Calculated properties

| compound | space group | method | computed E_gap [eV] |
|---|---|---|---|
| Y16C7AsS8 | P-1, No. 2 | HSE06 | 0.00 |
| Ba2CuZr3F20 (barium copper zirconium fluoride) | P1, No. 1 | HSE06 | 3.88 |